1. Sc<sub>3</sub>Co<sub>2</sub>Ga<sub>9</sub> intermetallic (Immm): r²SCAN modulus of rigidity 70 GPa, modulus of elasticity in tension 172 GPa
2. gadolinium cobalt germanide (Gd<sub>3</sub>Co<sub>2</sub>Ge<sub>4</sub>) (C2/m): r²SCAN modulus of rigidity 58 GPa, modulus of elasticity in tension 144 GPa
3. bismuth magnesium titanate (R3): r²SCAN modulus of rigidity 44 GPa, modulus of elasticity in tension 115 GPa
4. NiAsO<sub>3</sub> (P-31m): r²SCAN+U modulus of rigidity 50 GPa, modulus of elasticity in tension 130 GPa